Computed values

Zn2Sr3BaAs2Sb2 in Pm, no. 6 was studied in DFT (LDA), where its mixing energy relative to Ba2ZnAsSb and Sr2ZnAsSb in the P21/m structure equals 4.030 meV per atom.